crystal & system & functional & N$_{α}$ − N$_{β}$ at R = 1.6 Å \\
\hline
single gas-phase pair of neutral Ta atoms & spin-polarized (unrestricted), lowest state found & scalar-relativistic r2SCAN & 2 \\